Computed values

Sn$_{2}$TiSiO$_{8}$ (I-4m2) | mBJ | computed smallest direct gap 3.860 eV
1T-TaS$_{2}$ | PBE+D3(BJ) | formation energy -1.2 eV/atom [lab value: TaS2 (phase not stated): formation enthalpy = -354 kJ/mol (298.15 K)]
BaSrHf2O6 (P4/mmm) | DFT (PBEsol) (remark: doubtful) | hole mass (harmonic mean over directions) 1.181 m_e
Pd$_{3}$Co$_{5}$Si$_{8}$ (Cm), +2% axial strain in the [100] direction | DFT (PBE) | density of states within about 0.4 eV of the Fermi level 0.343 states/eV per atom | energy relative to the unstrained cell 2.777 meV/atom | uniaxial stress, positive in tension 3.498 GPa